Simulation summary

| Crystal | Symmetry | Case | Functional | Result |
|---|---|---|---|---|
| V$_{4}$WC$_{4}$N | R-3m, rhombohedral | - | mBEEF | volume 9 A^3/atom |
| Pt$_{2}$CuAl intermetallic | Pmmm, orthorhombic | - | DFT (PBEsol) | lowest q = 0 optical phonon frequency ν$_{opt}$ (minus sign if imaginary) 88.17 cm^-1 |
| C$_{20}$Br$_{14}$N$_{4}$ | P-1, triclinic | under 3 GPa | DD-RSH-CAM | calculated min. direct gap 2.707 eV |
| Mo$_{2}$Ir$_{3}$Co$_{3}$ intermetallic | Pm, monoclinic | uniaxial strain ε = +1.5% along [100] | BEEF-vdW | magnetization M 0.3 μB per atom |